Simulation summary

## ordered Sn$_{0.75}$Si$_{0.25}$ in #42
PBEsol results
remark: doubtful: it includes the strain energy of another functional's geometry
mixing energy relative to Si and Sn in the I4/mmm structure: 82.34 meV/atom